First-principles data

a-InGaZnO4, O atom (bonded to 3 In and 1 Ga; 3.83 Å from the defect) at an O vacancy (charge +2; the missing O was bonded to 3 In and 1 Ga; nearest metals Ga at 2.2 Å, In at 2.2 Å, In at 2.3 Å, In at 2.6 Å and Ga at 3.4 Å); DFT-r2SCAN (remark: such values missed their lab check; a learned potential made the glass); C_Q (e²qQ/h) of ¹⁷O: 2.66 MHz; asymmetry parameter of the nuclear quadrupole interaction: 0.58